Relaxed structures from a DFT study of an O vacancy near the interface of amorphous Al2O3 on monolayer MoS2

They can include metastable forms and reference structures, such as a clean host or a free molecule. Learned potentials proposed many of the starting structures, and made any amorphous part.

A periodic cell (Al60H8Mo16O93S32, charge +1, net moment 1 μB), relaxed in r2SCAN+rVV10:
209
Lattice="12.6898 0 0 0 10.9897 0 0 0 19.6064" pbc="T T T"
S 3.589 1.722 1.5
S 6.758 1.721 1.501
S 9.922 1.72 1.514
S 1.987 4.471 1.518
S 5.17 4.468 1.5
S 8.339 4.469 1.503
S 11.515 4.469 1.503
S 0.408 7.218 1.49
S 3.593 7.207 1.499
S 6.755 7.214 1.51
S 9.915 7.225 1.506
S 2.013 9.956 1.521
S 5.177 9.957 1.506
S 8.338 9.96 1.511
S 11.477 9.963 1.526
S 0.377 1.733 1.579
Mo 11.512 6.306 3.049
Mo 2.002 0.813 3.064
Mo 5.172 0.804 3.057
Mo 8.334 0.803 3.067
Mo 11.496 0.798 3.089
Mo 0.402 3.573 3.094
Mo 3.585 3.552 3.062
Mo 6.753 3.551 3.062
Mo 9.928 3.561 3.064
Mo 1.998 6.307 3.057
Mo 5.17 6.291 3.066
Mo 8.339 6.296 3.063
Mo 0.392 9.042 3.053
Mo 3.599 9.032 3.061
Mo 6.758 9.046 3.071
Mo 9.915 9.048 3.082
S 0.408 1.724 4.638
S 3.594 1.715 4.606
S 6.749 1.721 4.623
S 9.914 1.732 4.625
S 2.005 4.485 4.628
S 5.169 4.46 4.624
S 8.338 4.465 4.625
S 11.502 4.5 4.615
S 0.407 7.217 4.614
S 3.584 7.208 4.625
S 6.754 7.21 4.627
S 9.929 7.211 4.621
S 1.989 9.946 4.575
S 5.17 9.966 4.623
S 8.333 9.967 4.638
S 11.511 9.954 4.636
H 2.125 10.501 6.586
H 8.439 6.812 6.758
H 9.232 2.142 7.142
H 3.3 2.233 7.248
O 2.329 2.527 7.281
O 11.397 3.504 7.331
O 2.385 10.784 7.481
O 11.7 6.571 7.735
O 8.589 6.786 7.715
O 10.612 9.113 7.661
O 12.423 0.582 7.823
O 4.776 1.904 7.794
O 9.561 1.67 7.915
O 0.845 8.83 7.945
O 3.884 4.643 8.026
O 6.687 4.443 8.071
Al 12.022 4.874 8.125
O 1.1 5.29 8.066
Al 1.431 1.216 8.154
Al 11.412 2.038 8.228
Al 10.266 7.527 8.2
Al 12.066 9.828 8.215
Al 5.287 3.477 8.411
Al 2.186 3.943 8.409
Al 0.815 7.076 8.366
O 2.809 7.446 8.438
O 5.693 7.043 8.524
Al 2.622 9.267 8.522
O 4.604 9.784 8.462
Al 7.196 5.973 8.612
Al 5.21 0.499 8.733
Al 4.071 6.257 8.685
O 0.581 2.706 9.065
O 6.866 0.991 9.189
Al 8.582 1.407 9.384
Al 5.594 8.605 9.362
O 2.372 1.032 9.656
O 11.568 4.839 9.867
O 10.109 7.247 9.917
O 11.002 1.938 9.996
O 12.059 9.897 10.013
O 9.432 0.058 10.15
O 2.62 3.722 10.12
O 0.269 7.272 10.067
O 5.255 3.224 10.212
O 6.94 9.303 10.241
O 7.609 6.189 10.322
O 2.3 9.508 10.348
O 4.885 0.392 10.584
Al 1.559 2.328 10.607
O 8.057 2.563 10.641
Al 11.275 0.293 10.83
Al 11.69 3.357 10.782
Al 11.504 6.423 10.798
Al 6.278 1.831 10.916
O 4.733 8.42 10.877
Al 3.122 0.17 10.979
Al 0.483 8.823 10.961
Al 4.029 4.303 11.066
Al 8.289 10.124 11.053
Al 8.917 7.161 11.325
O 0.266 0.856 11.401
Al 5.738 9.885 11.675
O 0.475 3.227 11.81
Al 6.788 5.67 11.793
Al 3.258 8.392 11.836
O 9.15 8.853 11.863
O 7.093 0.196 11.96
O 2.664 1.645 12.14
Al 8.788 3.153 12.102
O 10.511 3.544 12.103
O 10.174 6.189 12.108
O 5.224 5.066 12.22
O 12.519 5.686 12.274
O 1.596 8.126 12.298
O 11.901 8.322 12.292
O 3.725 10.12 12.414
O 10.663 10.854 12.509
O 2.867 4.382 12.565
O 5.889 2.284 12.653
O 7.635 4.346 12.679
O 7.704 6.843 12.747
Al 0.769 1.543 12.939
Al 1.007 4.439 13.085
Al 10.91 4.962 13.15
Al 10.507 9.137 13.054
O 8.807 1.822 13.23
Al 0.392 7.155 13.185
O 3.921 7.338 13.232
O 6.187 9.087 13.204
Al 3.225 2.741 13.628
Al 10.314 1.075 13.724
Al 7.089 1.267 13.672
O 1.418 0.065 13.844
Al 6.069 3.831 13.759
Al 3.432 5.699 13.846
Al 3.141 10.829 13.903
O 11.997 1.578 14.083
O 1.483 2.873 14.116
Al 8.093 5.784 14.115
O 1.573 5.903 14.074
Al 4.936 8.404 14.211
O 12.172 4.362 14.338
O 9.595 4.812 14.347
O 4.317 3.94 14.475
O 9.435 8.693 14.496
O 3.81 1.293 14.603
O 12.057 7.134 14.712
O 6.546 5.297 14.793
Al 7.525 9.172 14.808
O 6.969 10.924 14.839
O 6.876 2.638 14.86
O 11.714 9.746 14.917
O 3.703 9.543 14.976
Al 0.259 10.945 15.142
O 9.788 0.45 15.234
Al 12.551 2.838 15.404
O 6.07 8.267 15.525
O 3.749 6.059 15.614
Al 0.003 5.633 15.716
O 8.445 6.604 15.739
Al 10.106 7.139 15.833
Al 12.542 8.378 16.017
Al 9.854 4.359 16.078
Al 10.044 9.824 16.062
O 10.775 2.841 16.241
O 1.161 9.614 16.2
O 0.49 1.311 16.279
Al 4.275 4.463 16.334
Al 4.113 1.44 16.37
O 0.641 4.119 16.514
O 10.972 5.672 16.453
Al 2.894 9.563 16.537
O 8.266 9.655 16.483
Al 6.979 2.785 16.63
Al 7.036 5.527 16.598
O 0.979 6.974 16.627
Al 7.082 0.047 16.692
Al 9.843 1.412 16.71
O 3.304 2.958 16.7
O 8.283 4.164 16.823
O 10.903 8.366 16.803
O 5.743 1.333 16.913
Al 2.709 6.672 16.936
O 5.828 4.124 17.009
O 3.019 0.232 17.195
O 8.159 1.476 17.173
Al 5.589 8.11 17.215
O 3.653 8.174 17.329
O 10.591 0.019 17.495
Al 1.992 3.778 17.551
Al 1.384 0.823 17.698
O 6.301 6.666 17.702
O 5.958 9.814 17.721
O 2.962 5.188 17.821
H 11.359 10.871 18.084
H 5.457 10.244 18.423
O 1.569 2.392 18.58
O 0.349 10.839 18.66
H 0.619 10.093 19.197
H 1.02 2.409 19.39

A periodic cell (Al60H8Mo16O93S32, charge +2), relaxed in r2SCAN+rVV10:
209
Lattice="12.6898 0 0 0 10.9897 0 0 0 19.6064" pbc="T T T"
S 1.031 1.171 1.647
S 4.196 1.18 1.6
S 7.363 1.178 1.598
S 10.54 1.176 1.592
S 5.782 3.937 1.604
S 8.951 3.921 1.587
S 12.131 3.938 1.578
S 2.63 3.957 1.606
S 1.033 6.687 1.599
S 4.203 6.682 1.632
S 7.351 6.667 1.604
S 10.53 6.68 1.584
S 2.623 9.417 1.62
S 5.769 9.418 1.614
S 8.945 9.424 1.589
S 12.118 9.411 1.622
Mo 1.035 3.034 3.15
Mo 10.547 3.014 3.144
Mo 8.955 5.752 3.143
Mo 12.126 5.77 3.14
Mo 2.622 0.265 3.172
Mo 5.782 0.267 3.163
Mo 8.952 0.263 3.153
Mo 12.114 0.263 3.164
Mo 4.202 3.015 3.159
Mo 7.369 3.011 3.155
Mo 2.61 5.776 3.174
Mo 5.777 5.75 3.186
Mo 1.018 8.507 3.167
Mo 4.205 8.504 3.194
Mo 7.369 8.512 3.153
Mo 10.524 8.506 3.155
S 1.011 1.199 4.703
S 4.2 1.184 4.719
S 7.372 1.181 4.716
S 10.536 1.189 4.711
S 2.613 3.947 4.7
S 5.786 3.909 4.726
S 8.963 3.922 4.708
S 12.139 3.941 4.679
S 1.003 6.682 4.722
S 7.38 6.676 4.699
S 10.529 6.672 4.697
S 2.602 9.414 4.719
S 5.799 9.432 4.73
S 8.949 9.425 4.716
S 12.111 9.421 4.719
S 4.193 6.668 4.785
H 2.022 10.723 6.54
H 8.315 6.934 6.72
H 9.056 2.425 7.17
H 3.195 2.399 7.284
O 2.221 2.704 7.306
O 11.173 3.695 7.343
O 2.232 10.968 7.451
O 10.474 9.289 7.623
O 11.556 6.748 7.712
O 8.483 6.931 7.68
O 12.266 0.767 7.798
O 4.635 2.064 7.8
O 9.372 1.849 7.878
Al 4.015 6.535 7.863
O 0.7 8.998 7.925
O 0.944 5.46 8.02
Al 1.277 1.399 8.129
O 6.522 4.608 8.092
O 3.757 4.84 8.073
Al 11.856 5.046 8.112
Al 11.225 2.205 8.197
O 2.725 7.626 8.209
Al 10.122 7.711 8.178
Al 11.922 10.009 8.181
Al 0.621 7.243 8.301
Al 2.013 4.124 8.414
O 5.574 7.225 8.359
O 4.436 9.925 8.435
Al 5.148 3.618 8.454
Al 2.475 9.434 8.458
Al 7.086 6.142 8.569
Al 5.047 0.636 8.723
O 0.435 2.894 9.025
O 6.702 1.1 9.185
Al 5.403 8.721 9.339
Al 8.409 1.558 9.352
O 2.213 1.202 9.643
O 11.399 5.024 9.846
O 9.968 7.447 9.896
O 10.848 2.104 9.971
O 0.131 7.426 10.022
O 11.914 10.069 9.978
O 9.274 0.212 10.104
O 2.423 3.932 10.127
O 5.045 3.264 10.235
O 6.766 9.42 10.212
O 7.488 6.397 10.259
O 2.14 9.647 10.294
O 4.72 0.497 10.584
Al 1.362 2.482 10.585
O 7.865 2.71 10.607
Al 11.118 0.456 10.798
Al 11.483 3.544 10.762
Al 11.341 6.61 10.777
Al 6.122 1.917 10.927
O 4.553 8.565 10.864
Al 0.339 8.979 10.907
Al 2.946 0.315 10.964
Al 8.129 10.266 10.996
Al 3.835 4.332 11.076
Al 8.747 7.341 11.289
O 0.121 1.031 11.365
O 4.864 5.649 11.479
Al 5.582 10.006 11.636
Al 6.534 5.898 11.664
O 0.28 3.398 11.784
Al 3.091 8.54 11.84
O 6.94 0.325 11.93
O 8.979 9.021 11.851
O 10.278 3.741 12.049
O 2.515 1.833 12.12
Al 8.552 3.346 12.068
O 9.987 6.379 12.092
O 12.324 5.849 12.24
O 11.729 8.491 12.236
O 1.425 8.253 12.26
O 3.503 10.267 12.417
O 10.5 0.035 12.473
O 7.275 4.503 12.585
O 2.743 4.555 12.612
O 5.753 2.391 12.683
O 7.481 6.998 12.69
Al 0.578 1.712 12.921
Al 10.348 9.31 13.042
Al 0.783 4.595 13.07
Al 10.69 5.132 13.121
Al 0.175 7.328 13.145
O 8.63 1.992 13.173
O 5.993 9.242 13.182
O 3.724 7.505 13.305
Al 3.041 2.889 13.624
Al 10.13 1.24 13.689
Al 6.965 1.349 13.66
O 1.223 0.24 13.813
Al 2.942 0.009 13.906
Al 6.025 3.851 13.853
Al 3.121 5.929 13.891
O 1.325 6.076 14.049
O 11.805 1.752 14.051
O 1.295 3.05 14.09
Al 7.861 5.984 14.079
Al 4.746 8.623 14.216
O 11.949 4.518 14.298
O 9.326 4.939 14.274
O 4.268 4.017 14.393
O 9.242 8.835 14.472
O 3.584 1.462 14.637
O 11.828 7.3 14.662
O 6.773 0.046 14.836
O 6.359 5.405 14.791
Al 7.351 9.293 14.819
O 6.833 2.71 14.905
O 11.509 9.91 14.852
O 3.526 9.74 14.995
Al 0.068 0.107 15.116
O 9.564 0.607 15.189
Al 12.349 2.996 15.389
O 5.874 8.397 15.514
Al 12.48 5.795 15.685
O 3.417 6.037 15.693
O 8.237 6.77 15.699
Al 9.908 7.314 15.777
Al 9.649 4.505 16.015
Al 12.341 8.532 15.98
Al 9.85 9.985 16.038
O 0.963 9.764 16.132
O 10.569 2.991 16.194
Al 4.211 4.515 16.16
O 0.29 1.463 16.258
Al 3.888 1.601 16.411
O 10.75 5.827 16.38
O 0.45 4.278 16.461
Al 2.679 9.715 16.541
O 8.078 9.792 16.479
Al 6.881 5.675 16.61
O 0.75 7.141 16.575
Al 6.882 0.178 16.69
Al 9.646 1.56 16.678
Al 6.832 2.907 16.679
O 3.133 3.189 16.713
O 8.115 4.315 16.832
O 10.709 8.527 16.762
O 5.542 1.485 16.904
O 5.678 4.253 17.003
Al 2.441 6.781 17.044
O 2.785 0.396 17.215
O 7.976 1.591 17.206
Al 5.372 8.242 17.206
O 3.44 8.294 17.29
O 10.417 0.171 17.433
Al 1.779 3.998 17.569
Al 1.138 0.988 17.714
O 6.106 6.806 17.686
O 5.739 9.954 17.697
H 11.186 0.021 18.024
O 2.471 5.452 18.127
H 5.249 10.392 18.402
O 1.326 2.571 18.56
O 0.108 10.917 18.571
H 0.253 10.362 19.34
H 0.925 2.647 19.437

A periodic cell (Al60H8Mo16O93S32, charge +1, net moment 1 μB), relaxed in r2SCAN+rVV10:
209
Lattice="12.6898 0 0 0 10.9897 0 0 0 19.6064" pbc="T T T"
S 3.707 1.765 1.536
S 6.873 1.767 1.542
S 2.105 4.51 1.542
S 5.289 4.508 1.537
S 8.456 4.511 1.54
S 11.628 4.515 1.536
S 3.713 7.247 1.526
S 0.524 7.262 1.52
S 6.874 7.258 1.544
S 10.03 7.269 1.54
S 5.299 10.006 1.535
S 8.453 10.007 1.547
S 0.495 1.772 1.618
S 10.036 1.766 1.552
S 2.126 10.002 1.552
S 11.587 10.005 1.566
Mo 5.284 0.847 3.093
Mo 8.449 0.848 3.101
Mo 11.602 0.836 3.123
Mo 2.126 0.857 3.097
Mo 0.52 3.623 3.119
Mo 3.697 3.595 3.092
Mo 6.871 3.598 3.099
Mo 10.042 3.608 3.099
Mo 2.112 6.348 3.08
Mo 5.289 6.333 3.094
Mo 8.455 6.338 3.094
Mo 11.629 6.353 3.078
Mo 0.502 9.08 3.084
Mo 3.723 9.072 3.083
Mo 6.875 9.089 3.101
Mo 10.027 9.09 3.114
S 3.707 1.764 4.642
S 2.122 4.533 4.649
S 11.624 4.549 4.636
S 0.529 7.256 4.638
S 3.702 7.25 4.642
S 10.044 7.254 4.648
S 2.111 9.982 4.596
S 5.286 10.005 4.649
S 0.525 1.768 4.66
S 6.865 1.766 4.656
S 10.03 1.778 4.654
S 5.281 4.506 4.653
S 8.457 4.512 4.656
S 6.872 7.254 4.652
S 8.447 10.009 4.667
S 11.626 9.992 4.665
H 2.067 10.694 6.539
H 8.37 6.971 6.72
H 8.934 1.753 6.984
O 11.356 3.502 7.343
H 3.219 2.353 7.351
O 2.27 2.693 7.426
O 2.255 10.924 7.471
O 11.651 6.585 7.699
O 8.555 6.856 7.668
O 10.492 9.158 7.697
O 12.305 0.66 7.835
O 9.365 1.597 7.832
O 4.723 2.04 7.904
O 0.694 8.924 7.922
Al 11.136 1.999 8.092
O 6.666 4.521 8.105
Al 11.982 4.882 8.112
O 1.053 5.337 8.102
Al 1.294 1.35 8.192
Al 10.218 7.542 8.172
O 2.648 7.567 8.162
Al 11.94 9.899 8.208
Al 0.715 7.144 8.267
O 3.901 4.902 8.4
O 5.715 7.205 8.354
Al 2.439 9.366 8.436
Al 5.274 3.605 8.494
Al 2.208 4.111 8.53
Al 7.156 6.084 8.544
O 4.476 9.899 8.6
Al 4.021 6.632 8.669
Al 5.149 0.605 8.799
O 6.829 0.98 9.268
O 0.484 2.771 9.255
Al 8.572 1.403 9.42
Al 5.429 8.622 9.387
O 2.307 1.08 9.657
O 11.533 4.816 9.849
O 10.792 1.905 9.885
O 10.073 7.207 9.891
O 0.217 7.28 10.016
O 11.971 9.913 10.017
O 2.627 3.759 10.219
O 9.309 10.967 10.155
O 5.292 3.24 10.274
O 7.525 6.259 10.287
O 4.205 7.618 10.321
O 2.202 9.539 10.291
O 6.587 9.316 10.473
Al 11.757 3.247 10.641
O 4.834 0.511 10.68
Al 1.559 2.355 10.665
O 8.058 2.575 10.663
Al 11.152 0.287 10.815
Al 11.477 6.375 10.761
Al 3.047 0.138 10.914
Al 0.403 8.814 10.927
Al 6.325 1.891 10.956
Al 8.154 10.073 11.068
Al 4.039 4.095 11.214
Al 8.888 7.109 11.291
O 0.097 0.93 11.391
Al 3.205 8.217 11.706
Al 6.737 5.671 11.761
O 9.065 8.808 11.814
Al 5.671 10.203 11.84
O 0.482 3.227 11.858
O 7.124 0.273 12.014
O 10.559 3.498 12.026
Al 8.826 3.177 12.105
O 5.104 5.212 12.055
O 10.137 6.143 12.089
O 2.623 1.562 12.151
O 1.554 8.094 12.236
O 12.495 5.674 12.263
O 11.857 8.315 12.292
O 3.754 9.978 12.265
O 10.578 10.824 12.509
O 7.572 4.327 12.643
O 5.899 2.287 12.708
O 2.889 4.258 12.65
O 7.667 6.82 12.733
Al 0.705 1.525 12.935
Al 10.426 9.103 12.999
Al 0.988 4.412 13.12
Al 10.925 4.903 13.1
O 8.84 1.854 13.248
Al 0.362 7.138 13.168
O 3.926 7.317 13.154
O 6.092 9.144 13.158
Al 7.165 1.261 13.727
Al 3.204 2.679 13.721
Al 10.308 1.04 13.752
Al 3.447 5.682 13.805
Al 3.104 10.746 13.8
O 1.378 10.986 13.767
Al 6.129 3.753 13.865
O 1.6 5.903 14.003
O 11.981 1.538 14.104
Al 8.102 5.76 14.083
O 1.463 2.813 14.159
Al 4.925 8.373 14.174
O 12.177 4.337 14.341
O 9.583 4.732 14.295
O 4.383 3.857 14.49
O 9.411 8.689 14.469
O 3.802 1.183 14.569
O 12.051 7.099 14.715
O 6.565 5.261 14.786
O 6.963 2.593 14.919
Al 7.574 9.138 14.875
O 3.675 9.488 14.897
O 7.006 10.883 14.85
O 11.696 9.735 14.967
Al 0.283 10.889 15.137
O 9.759 0.432 15.261
Al 12.559 2.785 15.424
O 6.077 8.243 15.482
O 3.768 6.019 15.556
Al 12.663 5.587 15.745
O 8.463 6.572 15.697
Al 10.12 7.096 15.838
Al 9.848 4.301 16.044
Al 12.544 8.341 16.022
O 1.193 9.538 16.114
Al 10.077 9.805 16.08
O 10.782 2.799 16.245
O 0.521 1.251 16.276
Al 4.275 4.423 16.341
Al 4.121 1.368 16.352
O 10.953 5.617 16.439
O 0.643 4.076 16.522
Al 2.907 9.518 16.492
O 8.291 9.617 16.518
O 3.302 2.893 16.646
Al 7.05 5.483 16.593
O 0.98 6.913 16.613
Al 7.097 0.01 16.726
Al 6.995 2.743 16.696
Al 9.852 1.377 16.751
O 8.294 4.132 16.826
O 10.903 8.318 16.806
O 5.753 1.296 16.896
Al 2.718 6.625 16.889
O 5.837 4.086 17.003
O 3.031 0.172 17.163
O 8.168 1.434 17.229
Al 5.59 8.072 17.185
O 3.668 8.122 17.261
Al 2.008 3.715 17.544
O 10.623 10.973 17.502
Al 1.407 0.773 17.711
O 3.007 5.124 17.74
O 6.31 6.633 17.66
O 5.949 9.769 17.701
H 11.384 10.816 18.098
H 5.554 10.13 18.508
O 1.603 2.337 18.579
O 0.394 10.687 18.57
H 1.13 2.345 19.447
H 0.626 10.225 19.38

A periodic cell (Al60H8Mo16O93S32), relaxed in r2SCAN+rVV10:
209
Lattice="12.6898 0 0 0 10.9897 0 0 0 19.6064" pbc="T T T"
S 4.087 1.523 1.64
S 7.251 1.504 1.638
S 10.426 1.49 1.634
S 8.839 4.247 1.627
S 12.018 4.253 1.615
S 4.112 6.965 1.571
S 10.419 7.002 1.626
S 8.818 9.737 1.637
S 0.914 1.483 1.685
S 2.502 4.306 1.68
S 5.669 4.28 1.674
S 0.961 6.988 1.661
S 7.218 6.985 1.673
S 2.559 9.712 1.688
S 5.608 9.723 1.695
S 12.018 9.716 1.671
Mo 2.522 0.613 3.209
Mo 5.664 0.627 3.209
Mo 8.836 0.578 3.193
Mo 12.01 0.571 3.202
Mo 0.887 3.332 3.197
Mo 4.085 3.338 3.211
Mo 7.279 3.329 3.204
Mo 10.433 3.338 3.181
Mo 8.854 6.064 3.189
Mo 12.007 6.075 3.177
Mo 0.921 8.818 3.214
Mo 7.249 8.835 3.209
Mo 10.412 8.826 3.199
Mo 5.594 6.109 3.256
Mo 2.605 6.157 3.25
Mo 4.087 8.65 3.257
S 10.434 1.506 4.737
S 12.016 4.271 4.714
S 10.426 6.997 4.74
S 0.898 1.497 4.756
S 4.08 1.514 4.76
S 7.268 1.505 4.771
S 5.676 4.225 4.773
S 8.861 4.244 4.757
S 2.483 4.265 4.751
S 0.896 6.995 4.777
S 7.272 6.999 4.757
S 2.512 9.732 4.758
S 8.835 9.745 4.762
S 12.012 9.734 4.76
S 5.66 9.751 4.772
S 4.113 6.925 5.032
H 2.006 10.783 6.605
H 8.289 6.983 6.706
H 8.626 1.577 6.875
O 11.239 3.519 7.288
H 3.117 2.311 7.355
O 2.17 2.682 7.416
Al 4.092 6.597 7.497
O 2.114 10.972 7.553
O 9.15 1.583 7.686
O 11.582 6.533 7.729
O 8.506 6.869 7.654
O 10.502 9.139 7.672
O 12.168 0.691 7.79
O 4.625 2.032 7.823
Al 10.909 1.986 7.92
O 3.918 4.874 7.907
O 0.685 8.892 7.938
O 1.004 5.367 7.995
O 6.646 4.521 8.073
Al 10.168 7.533 8.149
O 2.79 7.588 8.147
Al 1.128 1.416 8.232
Al 11.942 4.808 8.152
Al 11.928 9.916 8.186
Al 2.281 4.239 8.28
Al 0.606 7.128 8.259
O 5.623 7.18 8.276
Al 5.236 3.59 8.383
Al 2.454 9.37 8.422
O 4.425 9.895 8.389
Al 7.106 6.092 8.524
Al 5.086 0.584 8.69
O 6.729 1.07 9.181
O 0.346 2.824 9.236
Al 5.354 8.638 9.266
Al 8.491 1.497 9.364
O 2.118 1.193 9.712
O 10.514 1.972 9.695
O 11.456 4.76 9.868
O 10.028 7.242 9.868
O 2.599 4.027 10.017
O 0.132 7.29 10.003
O 11.928 10.02 10.006
O 9.194 0.024 10.086
O 5.141 3.282 10.192
O 7.485 6.313 10.237
O 6.689 9.361 10.165
O 2.122 9.601 10.274
O 4.705 0.467 10.531
O 7.903 2.619 10.625
Al 1.583 2.666 10.563
Al 11.66 3.088 10.616
Al 10.911 0.328 10.738
Al 11.387 6.336 10.715
O 4.507 8.472 10.791
Al 2.947 0.26 10.916
Al 6.166 1.875 10.884
Al 0.29 8.843 10.889
Al 8.044 10.122 10.989
Al 3.967 4.298 11.092
Al 8.819 7.166 11.237
O 12.285 1.287 11.376
Al 5.519 9.938 11.586
Al 6.645 5.782 11.692
O 0.456 3.389 11.783
O 4.974 5.505 11.778
Al 3.071 8.478 11.786
O 8.964 8.862 11.758
O 6.906 0.248 11.908
O 10.43 3.47 12.011
O 10.021 6.138 12.028
O 2.504 1.776 12.072
Al 8.665 3.228 12.058
O 12.377 5.763 12.249
O 1.414 8.187 12.228
O 11.725 8.4 12.259
O 3.534 10.207 12.354
O 10.397 10.878 12.474
O 5.736 2.347 12.639
O 2.8 4.442 12.559
O 7.397 4.391 12.589
O 7.598 6.883 12.687
Al 0.53 1.718 12.834
Al 10.788 4.909 13.044
Al 10.288 9.172 12.957
Al 0.87 4.541 13.081
Al 0.202 7.242 13.142
O 6.01 9.142 13.097
O 8.642 1.88 13.172
O 3.729 7.46 13.221
Al 6.962 1.271 13.618
Al 3.076 2.818 13.624
O 1.21 0.172 13.661
Al 10.156 1.14 13.674
Al 6.013 3.795 13.833
Al 3.27 5.823 13.812
Al 2.938 10.906 13.845
Al 7.979 5.813 14.032
O 1.436 5.997 14.026
O 11.837 1.65 14.076
O 1.337 2.964 14.098
O 9.435 4.757 14.237
Al 4.789 8.521 14.155
O 12.034 4.428 14.303
O 4.253 3.987 14.419
O 9.29 8.74 14.43
O 3.622 1.353 14.566
O 6.443 5.32 14.739
O 11.913 7.223 14.686
Al 7.419 9.203 14.789
O 6.829 10.937 14.792
O 6.807 2.616 14.862
O 3.578 9.66 14.925
O 11.559 9.854 14.93
Al 0.121 0.056 15.047
O 9.619 0.536 15.198
Al 12.418 2.904 15.389
O 5.933 8.328 15.457
O 3.603 6.101 15.568
O 8.346 6.624 15.646
Al 12.54 5.708 15.691
Al 9.992 7.214 15.763
Al 9.712 4.404 15.999
Al 12.412 8.476 15.984
O 1.07 9.676 16.03
Al 9.934 9.909 16.024
O 0.394 1.372 16.231
O 10.646 2.903 16.222
Al 3.962 1.489 16.337
Al 4.139 4.523 16.308
O 10.818 5.724 16.372
O 8.151 9.698 16.44
O 0.506 4.195 16.484
Al 6.922 5.558 16.541
Al 2.767 9.637 16.492
Al 6.852 2.809 16.634
O 3.163 3.023 16.638
O 0.837 7.044 16.591
Al 6.948 0.082 16.655
Al 9.704 1.478 16.687
O 8.155 4.198 16.774
O 10.764 8.428 16.76
O 5.601 1.372 16.858
Al 2.566 6.732 16.9
O 5.702 4.161 16.95
O 2.875 0.295 17.164
O 8.019 1.505 17.172
O 3.526 8.228 17.249
Al 5.452 8.153 17.156
O 10.467 0.087 17.452
Al 1.856 3.836 17.526
O 6.176 6.707 17.608
Al 1.238 0.88 17.685
O 5.828 9.847 17.674
O 2.84 5.242 17.768
H 11.251 10.923 18.018
O 1.416 2.454 18.549
H 5.456 10.211 18.488
O 0.252 10.743 18.506
H 0.306 10.405 19.405
H 1.185 2.426 19.502
